Simulation summary

When Si–Si bond cleavage by water in the Si cluster model Si(OH)3-SiH(SiH3)2 in the aqueous phase (microsolvated by 3 additional waters, in pure water, associative channel) is calculated with LC-ωPBE-D3(BJ)/SMD//B3LYP-D4 (remark: this method missed its lab check), the overall free-energy barrier ΔG‡ (25 °C, largest climb from the reactants or any earlier minimum) is 98.4 kJ mol⁻¹ and the log₁₀(k_TST/s⁻¹) per bond (pure H₂O, 25 °C) is -4.4.

When a Ga atom (neighbours O at 1.94, 1.95, 1.99, 2.13 and 2.14 Å; H at 1.66 Å; nearest metal Zn at 2.63 Å; 1.66 Å from the defect) at an O vacancy holding two H (charge 0; as two H on metals; the missing O was bonded to 3 Ga and 1 Zn; nearest metals Ga at 1.7 Å, Ga at 2.0 Å, Ga at 2.4 Å, Zn at 2.7 Å and Ga at 3.5 Å) in amorphous mixed oxide of indium, gallium and zinc in the atomic proportions 1:4:1 is calculated with r2SCAN (remark: not checked against measurements; a learned potential made the glass; with the core hole its sign may differ), the initial-state Ga 1s core-level binding energy shift relative to the Ga average in the defect-free film is -0.17 eV and the Ga 1s binding energy shift without final-state effects, relative to the same atom in the absence of the defect is -0.20 eV.

We ran HSE06 ΔSCF on r²SCAN+rVV10 geometries on a Cl atom (bonded to Si, and to Hf of the surface; accepting an H bond from O) of intact adsorbed SiMe3Cl on hydroxylated monoclinic HfO2(-111), with 2.3 terminal OH, 2.3 bridging OH and 2.3 H2O per nm² (coverage 0.76 per nm²) (remark: not checked against measurements) and found that its Cl 2p3/2 XPS chemical shift from Cl bound to Si in gas-phase chlorotrimethylsilane (TMSCl) is -0.32 eV.

When interstitially incorporated Hf in amorphous Ru50Zr50 (inserted into the largest voids, then relaxed, average over sites) is calculated with r2SCAN (remark: a learned potential made the glass), the Hf Bader charge in the transition state for the lowest-barrier migration hop is 0.99 e, the atoms-in-molecules (AIM) volume of Hf at the saddle of the easiest diffusion jump is 16.4 Å3, the atomic magnetic moment of Hf at the saddle of the minimum-barrier hop is 0 μB and the shortest interatomic distance to Hf at the saddle point of the minimum-barrier jump is 2.54 angstrom.

When B on N's site in BN [F-43m] (charge -1, spin 1/2, about C3v symmetry, nucleus: B with 3 N at 1.57 to 1.59 Å and 1 B at 1.60 Å, 1.6 Å from the atom with the most spin, mean of 3 alike) is calculated with HSE06 (remark: in a test radical the isotropic part was over 25% off the all-electron value), the A(¹¹B) principal value (smallest in magnitude) is 1.70 MHz, the principal ¹¹B hyperfine coupling constant with the second-largest absolute value is 1.87 MHz, the boron-11 HFC principal value (largest in magnitude) is 13.9 MHz and the core contribution to A_iso(¹¹B) is -1.40 MHz.

We ran r2SCAN on an O atom (bonded to 1 In and 2 Ga; 2.28 Å from the defect) at interstitial H (charge -1; as a hydroxyl; nearest metals In at 2.5 Å, In at 2.6 Å, In at 2.7 Å, Ga at 2.8 Å and Ga at 3.1 Å) in amorphous In-Ga oxide (In:Ga = 2:1) (remark: not checked against measurements; a learned potential made the glass; metals trap two of the electrons, and in HSE06 such forms are almost never as stable as charge +1; includes a lasting rearrangement of the glass; without the cell's charged background, about 0.2 eV higher per unit of positive charge; with the core hole its sign may differ) and found that its initial-state O 1s core-level binding energy shift relative to the O average in the defect-free film is -0.03 eV and its O 1s binding energy shift without final-state effects, relative to the same atom in the absence of the defect is 0.29 eV.

We ran r²SCAN+rVV10 on the etch step COF2(g) → COF (on 1 In and 1 O) + F (on 2 In), with the surface's In-O parted (COF2 breaking its C-F bond) on clean bixbyite-type In2O3(111) (lateral cell size: 1.78 nm²) and found that its slab valence band maximum (VBM) including surface states, relative to vacuum, before reaction is -6.52 eV, its slab LUMO energy vs. vacuum before the reaction step is -5.13 eV and its change in outward dipole moment per cell from the initial surface to the adsorbed products is -0.24 e Å.

When Ga at the Σ13 symmetric tilt grain boundary of bcc Mo with boundary plane (431) and tilt axis [-111] (one solute per 1.01 nm² of boundary area) is calculated with r2SCAN (remark: this method missed its lab check), the segregation energy at the most stable site, relative to a substitutional site in bulk Mo (negative = favorable segregation) is -0.45 eV.

When interstitial O near the monoclinic ZrO2(001)/amorphous SiO2 interface (3.6 Å into the monoclinic ZrO2 from interface 1, bonded to 1 O + 3 Zr at charge +2, bonded to 3 Zr at charge -2) is calculated with HSE06 (remark: one site in one model; the defect moves or rebonds away from this site; its depth differs with its charge; this method missed its lab check), the U_eff (q = +1) is -0.86 eV and the U_eff (q = 0) is 1.67 eV.

When the reaction step from Al(CH3)2* and WCl6* to Al(CH3)2Cl* and WCl5* on the W(110) facet is calculated with optB88-vdW//rev-vdW-DF2 (remark: the same calculation in rev-vdW-DF2 missed its lab check; no saddle was found on the path; further bonds break past the saddle; the top lies below the separated reactants or products), the E_a along the proposed path (from separately adsorbed reactants) is -0.09 eV.

We ran rev-vdW-DF2 on the reaction Si2H6* → 2 SiH3* on Ir(211) precovered with 12.8 F per nm² (1.09 nm² cell) (remark: not checked against measurements; the layer rearranges into a higher form than its reference, and a lower one may exist; a pose with a barely broken bond is lower; an adsorbed state may be short-lived; it may split as it lands) and found that its reaction energy with each species adsorbed separately is -1.42 eV.

We ran r2SCAN on a Ga atom (bonded to 4 O; 3.48 Å from the defect) at an O vacancy (charge +2; the missing O was bonded to 3 Ga; nearest metals Ga at 1.8 Å, Ga at 2.0 Å, Ga at 2.3 Å, Ga at 2.5 Å and Ga at 3.2 Å) in a-InGaO (In:Ga = 1:5) (remark: such values missed their lab check; a learned potential made the glass; includes a lasting rearrangement of the glass) and found that its NQCC C_Q for Ga-71 is 21.7 MHz and its quadrupole asymmetry parameter η is 0.52.

We ran r²SCAN with HSE06 band edges on iron at the lithium position (Fe_Li) in rhombohedral LiNbO3 [R3c] (dopant-favourable growth limit, (Δμ_Fe, Δμ_Li) = (0, -2.33) eV with respect to the elements) (remark: an unsure finite-size correction; not checked against measurements) and found that its formation energy (charge +7, Fermi level at VBM) is -11.47 eV.

We ran RPBE//rev-vdW-DF2 on AlH(CH3)Cl adsorbed on Al/Cu-terminated θ-CuAl2(101) (remark: the same calculation in rev-vdW-DF2 missed its lab check on binding energies) and found that its harmonic-oscillator adsorption free energy at 10 Pa, 200 °C is 0.55 eV, its harmonic-oscillator adsorption free energy at 10 Pa, 300 °C is 0.82 eV and its harmonic-oscillator adsorption free energy at 10 Pa, 400 °C is 1.08 eV.

We ran r2SCAN on a suspended (0001)-oriented film, 1.3 nm in thickness, of TaN [P-6m2] (thickness 9 atomic layers, two Ta-terminated surfaces, plus an ordered top-side H adlayer, areal density 6.7 at./nm²) and found that its relaxed interlayer distance between layers 1 and 2 from the top is 1.453 angstrom, its relaxed interlayer distance between layers 2 and 3 from the top is 1.430 angstrom and its relaxed interlayer distance between layers 3 and 4 from the top is 1.443 angstrom.

We ran PBEsol on interstitial N next to a vacancy of Al in PtAl [P213] (remark: not checked against measurements; a lower pair with a displaced host atom isn't counted; only metastable, as the same atoms are lower as a pair) and found that its defect formation energy relative to the lowest-energy N site at the Pt-rich limit where a native defect becomes spontaneous is 0.60 eV, its defect formation energy relative to the lowest-energy N site at the Al-rich limit where a native defect becomes spontaneous is 3.46 eV and its formation energy relative to the most stable N site, at the midpoint of the chemical potential range is 1.56 eV.

We ran r2SCAN on an O atom (bonded to 4 Ga; 3.84 Å from the defect) at an O vacancy (charge +2; the missing O was bonded to 3 Ga; nearest metals Ga at 1.6 Å, Ga at 2.1 Å, Ga at 2.2 Å, Ga at 3.1 Å and Ga at 3.3 Å) in amorphous form of Ga2O3 (remark: such values missed their lab check; a learned potential made the glass; includes a lasting rearrangement of the glass; the sign means little, as η is near 1) and found that its C_Q(¹⁷O) is -3.16 MHz and its quadrupole asymmetry parameter η is 0.96.

When subsurface F interstitial in Ti(0001) (most stable subsurface site within 2.15 Å of the surface, 1.9 F per nm²) is calculated with RPBE on rescaled rev-vdW-DF2 geometries (remark: the same calculation in rev-vdW-DF2 missed its lab check on pure metals; magnetic, but relaxed without spin), the energy change on inserting one F atom into the solid from gaseous HF with evolution of ½ H2 gas (negative if energy is released) is 0.18 eV and the energy relative to adsorbed F is 2.77 eV.

When lanthanum-doped o-HfO2 (Pbcn), dopant content 6.25% of cation sites, compensating oxygen-vacancy content 1.56% of oxygen sites (lattice-matched to the polar phase's (111) plane under +2% biaxial strain, own minimum-energy orientation, cation disorder from a single Hf30La2O63 SQS) is calculated with r²SCAN+rVV10, the volume per cation is 36.26 Å3 and the mean biaxial stress (tension positive) is 3.3 GPa.

We ran r²SCAN+rVV10 on a gain peak (mostly the rock of NH2 bonded to N) in the infrared difference spectrum (after less before, reacting groups only, field normal to the surface, 20 cm-1 line width) of the step N-MoF5* + N2H4 → N-MoF4(NHNH2)* + HF (earlier: MoF6 binds at N-H and loses F as HF; one surface proton had also moved) on β-Si3N4(0001) functionalized with NH2 at 6.0/nm² and NH at 6.0/nm² (slab model with a cell area of 1.5 nm²) (remark: not checked against measurements; the product may have lower forms) and found that its integrated absorption intensity A gained per cell, as for one IR line of equal height is 28 km/mol.

When an O atom (bonded to 2 In and 1 Ga; 2.91 Å from the defect) at interstitial H (charge +1; as a hydroxyl; nearest metals In at 2.6 Å, In at 2.6 Å, In at 3.0 Å, In at 3.4 Å and In at 3.4 Å) in a-InGaO (In:Ga = 1:1) is calculated with r2SCAN (remark: not checked against measurements; a learned potential made the glass; without the cell's charged background, about 0.2 eV higher per unit of positive charge; with the core hole its sign may differ), the initial-state O 1s core-level binding energy shift relative to the O average in the defect-free film is -0.09 eV and the O 1s binding energy shift without final-state effects, relative to the same atom in the absence of the defect is 0.01 eV.

We ran PBE0-D3(BJ)//ωB97X-D3(BJ) on the gas-phase dissociation Zr(NHMe)(NMe2)3 → Zr(NMe2)3 + NHMe (remark: not checked against measurements) and found that its dissociation energy at 0 K is 3.84 eV.

When an O atom (bonded to 3 In and 1 Zn; 3.87 Å from the defect) at an O vacancy holding two H (charge +2; as one H on metal and a hydroxyl; the missing O was bonded to 2 In and 2 Zn; nearest metals Zn at 1.9 Å, Zn at 1.9 Å, In at 2.6 Å, In at 2.9 Å and Zn at 3.3 Å) in a-InZnO (In:Zn = 1:5) is calculated with LAK on r²SCAN geometries (remark: such values missed their lab check; a learned potential made the glass), the C_Q(¹⁷O) is -2.41 MHz.

We ran G0W0@ωB97X-D3(BJ)//ωB97X-D3(BJ) on gaseous Et2S (name: diethyl sulfide) (remark: not checked against measurements) and found that its BE of occupied level 12 (levels counted from the highest, degeneracies grouped) is 20.9 eV, its BE of occupied level 13 (levels counted from the highest, degeneracies grouped) is 22.1 eV, its BE of occupied level 14 (levels counted from the highest, degeneracies grouped) is 24.4 eV and its BE of occupied level 15 (levels counted from the highest, degeneracies grouped) is 25.5 eV.

When the reaction Ta-O + HCl → Ta-Cl + H-O of one molecule with one Ta-O bond in amorphous Ta2O5 network (search over bonds of this kind, lowest result) is calculated with r²SCAN on r²SCAN+rVV10 geometries (remark: the same calculation in r2SCAN+rVV10 missed its lab check on reaction energies; a learned potential made the glass; the search is unsure in glasses with a metal; the attacked bond doesn't fully break), the reaction energy relative to the gas-phase molecule and the pristine glass (negative = exothermic) is -0.72 eV.

We ran rev-vdW-DF2 on an ordered monolayer of the alcohol C10H5F17O (R-OH → RO* + H*, R = 1H,1H,2H,2H-perfluorodecyl, H* on a surface anion) on bare monoclinic ZrO2(001) substrate (packing density 2.48 molecules/nm², 2 per supercell) (remark: this kind of calculation missed its lab check; such tilts were far too large) and found that its mean tilt angle θ of the tails relative to the surface normal is 52 deg.

When an O atom (bonded to 3 Ga and 1 Zn; to 2 Ga and 1 Zn without the defect; 2.80 Å from the defect) at interstitial H (charge -1; as a hydroxyl; nearest metals Ga at 2.4 Å, Ga at 2.6 Å, Ga at 2.9 Å, Zn at 3.0 Å and Ga at 3.1 Å) in a-GaZnO (Ga:Zn = 2:1) is calculated with r2SCAN (remark: not checked against measurements; a learned potential made the glass; metals trap two of the electrons; without the cell's charged background, about 0.2 eV higher per unit of positive charge; with the core hole its sign may differ), the initial-state O 1s core-level binding energy shift relative to the O average in the defect-free film is 0.82 eV and the O 1s binding energy shift without final-state effects, relative to the same atom in the absence of the defect is 0.94 eV.

When a surface Nb atom (bonded to 10 Nb, and to Mo and 2 Cl of the adsorbate; level with the adsorbate-free surface's top heavy atom; one of 4 alike) beside the adsorbed product of the step MoCl5 → MoCl4* + Cl* on pristine Nb(110) (surface concentration Γ = 0.81 nm⁻²) is calculated with r²SCAN on r²SCAN+rVV10 geometries (remark: the product may have lower forms), the initial-state Bader charge of Nb (no core hole) is 0.34 e, the Bader charge of Nb with the core hole (hole charge included) is -0.23 e and the range of initial-state Nb 3d5/2 core-level shifts among like atoms (max − min) is 0.39 eV.

When platinum at the silicon position (Pt_Si) in 4H-SiC (4H polytype, charge +1, spin 1/2, on the hexagonal site of Si, about Cs symmetry, nucleus: Pt with 4 C at 2.01 to 2.07 Å, part of the defect and with the most spin) is calculated with DD-PBE0 on HSE06 geometries (remark: transition-metal guests' couplings missed their lab check; much of the isotropic part may be the PAW potential's error; the orbital term is left out, and may be large), the A_iso(¹⁹⁵Pt) is -529 MHz.

When lanthanum diffusion by exchange with a vacancy in RhAl [Pm-3m] (Al-site substitutional–vacancy pair, vacancy also on the Al site) is calculated with RPBE on r²SCAN geometries (remark: not checked against measurements; an upper bound; activation energies built on it missed their lab check), the migration energy for three-dimensional diffusion is 1.92 eV and the E_saddle,max (solute hops) − E_min (solute–vacancy pair) is 0.20 eV.

When near-interface C_O plus H in an a-Al2O3/a-InGa3Zn2O8 stack (in the amorphous InGa3Zn2O8, 1.8 Å away from interface 1) is calculated with r2SCAN (remark: one site in one model; includes a wider rearrangement of the stack; an unsure charge correction; its depth differs with its charge; the passivant doesn't stay bonded at the defect; not checked against measurements), the H dissociation energy to interstitial H 5.5 Å into a-InGa3Zn2O8, E_F at the VBM of a-InGa3Zn2O8 is -0.89 eV, the energy to release H to an interstitial site 5.5 Å into amorphous InGa3Zn2O8, Fermi level at mid-gap of amorphous InGa3Zn2O8 is -0.89 eV and the binding energy of H relative to interstitial H at 5.5 Å into the amorphous InGa3Zn2O8, positive for bound, E_F at the a-InGa3Zn2O8 CBM is -0.89 eV.

We ran TASK on r²SCAN geometries on Si (Fd-3m) with Ti on 3.12% of the Si sites (1.5×10²¹ cm⁻³) (periodic array of neutral dopants, at the undoped r2SCAN lattice, no spin-orbit coupling) (remark: not checked against measurements) and found that its ΔE_V on doping (host-core aligned) is -0.214 eV, its unfolded weight at the valence band edge E_v is 83 %, its Ti contribution to the valence band maximum is 23 %, its dopant-induced CB edge shift (host-core reference) is -0.198 eV, its spectral weight retained by the conduction band edge is 52 % and its Ti share of the CB edge is 57 %.